crystal & symmetry & functional & remark & hole mass (harmonic mean over directions) [m_e] \\
\hline
GaAl$_{4}$PN$_{4}$ & P1 & r²SCAN+D3(BJ) & doubtful & 1.242 \\